Calculated properties

formula; symmetry; system; method; remark; result
NbCoAl5; P4/mmm; substitutional Fe on the Co site, substituted fraction x = 1/4; MACE-MPA-0 (machine-learned potential); -; energy of substitution 0.3 eV
WPd9Zn2; P4/mmm; substitutional Au on the Pd site (site 3 of 4), x_Au = 11.1%; PBEsol; -; near-Fermi-level density of states (DOS, window half-width ≈ 0.4 eV) 0.527 states/eV per atom
Zr3Ni2Si4; C2/m; neutral missing Si atom (3-fold site), 27-atom supercell, elemental reference states; PBEsol; -; ΔEf 2.5 eV
In3SbSe2; I4/mmm; neutral Se antisite on the Sb site, 30-atom supercell, elemental reference states; r²SCAN+SOC; -; ΔEf -0.8 eV
Y2NO; R-3m; -; SevenNet-0 (machine-learned potential); -; "single-crystal elastic constant C44 86.27 GPa; Poisson's ratio νH in the Hill approximation 0.291; isotropic aggregate VP 6.625 km s⁻¹; polycrystalline transverse sound velocity 3.598 km s⁻¹; Debye temperature from elastic constants 490.6 K"
HgP2 (0 0 1) surface; P43212; slab thickness = 14.7 Å; HISS; doubtful: it includes the strain energy of another functional's geometry; surface formation energy 0.4 J/m²
Rh4Sn3Sb; Pm; neutral B interstitial defect, 32-atom supercell, elemental reference states; PET-OMAD-S (machine-learned potential); -; ΔEf 0.9 eV
LaIrAl3; -; (100) slab, roughly 9 Å in thickness, outermost Al sites occupied by Ge; PBEsol; -; electron work function 4.0 eV
MgHgTe2 (11-20) surface; P3m1; slab thickness = 6.9 Å; HSE06; -; calculated direct gap Eg,dir 2.349 eV
Ba12Al2Zn; I4/m; -; r²SCAN+SOC; doubtful: it includes the strain energy of another functional's geometry; mixing energy relative to Ba4Al and Ba4Zn in the I4/m structure -2.866 meV atom⁻¹
HfAt4; P-1; neutral missing At atom (1-fold site), 30 atoms per supercell; PBEsol; -; "total magnetic moment per cell 1 μB; highest spin moment of any atom 0.522 μB"
NaZrS2; R-3m; (11-20) surface, 9.1 Å film; r²SCAN; -; "average distance from each atom to its closest neighbor 2.574 angstrom; film thickness (nucleus to nucleus) 7.589 angstrom; shortest interatomic distance d_min 2.434 angstrom"
K2BC3N3; Fdd2; substitutional Se on the N site (4-fold site), substituted fraction x = 1/12; r²SCAN; -; "total magnetic moment per cell 1 μB; highest spin moment of any atom 0.336 μB"
Cs2RbOCl; Cmcm; substitutional P on the O site, substituted fraction x = 1/6; r²SCAN; -; "a-axis lattice constant 4.463 angstrom; length of lattice vector b 15.15 angstrom; c-axis length 10.70 angstrom; mean dopant–neighbour distance over the 6 closest atoms 3.354 angstrom; atomic volume change ΔΩ/Ω0 7.021 %"
CoPt3 (1 1 0) surface; P4/mmm; slab thickness = 3.8 Å; PET-OMat-S (machine-learned potential); -; surface formation energy 2.0 J/m²
K2HfH6 (10-10) surface; P-62m; slab thickness = 16.3 Å; r²SCAN; -; surface formation energy 0.5 J/m²